Simulation summary

According to r2SCAN+rVV10, the F_{O} defect (next to 2 Nb and 1 V) in NbVO4 (#13) (1 in 16) (remark: doubtful: it includes the strain energy of another functional's geometry) has a substitution energy of -0.26 eV.
According to optB88-vdW, the Br_{Ru} defect in C54 Al2Ru (1 in 8) (remark: doubtful: it includes the strain energy of another functional's geometry) has a substitution energy of 5.90 eV.
According to rev-vdW-DF2, the Nb_{V} defect (site 1 of 2) in Ga2RuV5 (#115) (1 in 20) (remark: doubtful: it includes the strain energy of another functional's geometry) has a substitution energy of 0.37 eV.
At the rev-vdW-DF2 level, the Te_{Se} defect (site 2 of 4) in 4Hc-tantalum(IV) selenide (1 in 24) (remark: doubtful: it includes the strain energy of another functional's geometry) shows a substitution energy of 0.69 eV.
At the DFT-PBEsol level, the Mn_{Pd} defect in MoSi2-type PdTi2 (#139) (1 in 9) (remark: doubtful) shows a substitution energy of 1.09 eV.
According to HSE06+D3(BJ), the Sn_{As} defect in gray arsenic (#166) (1 in 54) (remark: doubtful: it includes the strain energy of another functional's geometry) has a substitution energy of -0.30 eV.
According to DFT-PBEsol, the Bi_{Mo} defect in MoBaO3 (#194) (1 in 8) has a substitution energy of 3.07 eV.
According to r2SCAN+rVV10, the Fe_{Zn} defect in zinc telluride (ZnTe) (#181) (1 in 12) has a substitution energy of 1.26 eV.